First-principles data

compound; symmetry; system; theory; remark; result
Ca3Ga5; P21/m, #11; Si-for-Ga substitution (site 1 of 3), on 1 of 20 sublattice sites; r2SCAN; -; density of states within about 0.4 eV of the Fermi energy 0.265 states/eV per atom
BiLaO6Ru2; R3, #146; -; HSE06; doubtful: the average over energy may be far from the value at the Fermi level itself, and can even change the other way; density of states within about 0.4 eV of the Fermi energy 0.463 states/eV per atom
Ag2F8GaNi; Cmmm, #65; -; r2SCAN; -; "density of states within about 0.4 eV of the Fermi energy 0.320 states/eV per atom; DOS spin polarization near E_F 50.39 %; highest spin magnetic moment among all atomic sites 1.542 μB"
Ag3Pt13; P-6m2, #187; -; BLYP; -; density of states within about 0.4 eV of the Fermi energy 1.097 states/eV per atom
scandium monotelluride; P63/mmc, #194; -; PBEsol; -; density of states within about 0.4 eV of the Fermi energy 0.606 states/eV per atom
Sc3Sn2Zr; P-4m2, #115; neutral vacant Zr site, 24-site supercell; TM; -; density of states within about 0.4 eV of the Fermi energy 0.992 states/eV per atom
Ru4TaTi3; P4/mmm, #123; -; r²SCAN+D3(BJ)+SOC; -; density of states within about 0.4 eV of the Fermi energy 0.568 states/eV per atom
V5Se2S2; C2/m; neutral V vacancy (next to 2 S, 2 Se and 8 V), 27-atom cell; HISS; -; density of states within about 0.4 eV of the Fermi energy 0.369 states/eV per atom
Sc3In5; Cmmm; -; HSE06; -; density of states within about 0.4 eV of the Fermi energy 0.459 states/eV per atom
AgGe2Hf; P4/nmm, #129; Al-for-Ge substitution (next to 4 Ge and 4 Hf), on 1 of 16 sublattice sites; r2SCAN; -; density of states within about 0.4 eV of the Fermi energy 0.386 states/eV per atom
CsCl-type InRh; Pm-3m, #221; -; HSE06; -; density of states within about 0.4 eV of the Fermi energy 0.403 states/eV per atom
AlAu2Mg3Y3; P-62m, #189; neutral Al on the Au site, 27-site supercell; PBEsol; -; density of states within about 0.4 eV of the Fermi energy 0.622 states/eV per atom
Ti4Ta2CoNi; P4/mmm; -; vdW-DF2; -; density of states within about 0.4 eV of the Fermi energy 1.031 states/eV per atom
Ag5Au2Pd; Pbam, #55; neutral Au on the Pd site, 32-site supercell; r2SCAN; -; density of states within about 0.4 eV of the Fermi energy 0.281 states/eV per atom
Au3Zn; P-6m2, #187; Ag-for-Zn substitution, on 1 of 9 sublattice sites; r2SCAN; doubtful; density of states within about 0.4 eV of the Fermi energy 0.369 states/eV per atom
Al9NbTiW; Cm, #8; Hf-for-Nb substitution, on 1 of 5 sublattice sites; HSE06; -; density of states within about 0.4 eV of the Fermi energy 0.164 states/eV per atom
InLa2Pd4Zn3; P-4m2, #115; neutral La on the Pd site (site 2 of 3), 30-site supercell; PBEsol; -; density of states within about 0.4 eV of the Fermi energy 0.626 states/eV per atom
Ti3Pt; Pm-3n; -; PBEsol; -; density of states within about 0.4 eV of the Fermi energy 1.216 states/eV per atom
Al2Ir2NiZnZr3; Cm, #8; Ti-for-Zr substitution (site 1 of 2), on 1 of 9 sublattice sites; HSE06; -; density of states within about 0.4 eV of the Fermi energy 0.448 states/eV per atom
MnNi6Zn; P-6m2, #187; neutral O in an interstitial position, 24-site supercell; HSE06; -; "density of states within about 0.4 eV of the Fermi energy 0.285 states/eV per atom; DOS spin polarization near E_F -28.79 %; total magnetic moment per cell 24.18 μB; highest spin magnetic moment among all atomic sites 3.886 μB"
AuCa6Pt2; P-31m, #162; -; r²SCAN+rVV10; -; density of states within about 0.4 eV of the Fermi energy 0.494 states/eV per atom
Al3As4Ga5P4; P-1, #2; -; SCAN+rVV10; -; density of states within about 0.4 eV of the Fermi energy 0.323 states/eV per atom
Al2In6N5P3; P1, #1; -; PBEsol; doubtful: it relaxed to a cell whose proportions differ from the given one's by over 8%; density of states within about 0.4 eV of the Fermi energy 0.039 states/eV per atom
AuNb2Ru2; P4/mbm, #127; -; SG4; -; density of states within about 0.4 eV of the Fermi energy 0.669 states/eV per atom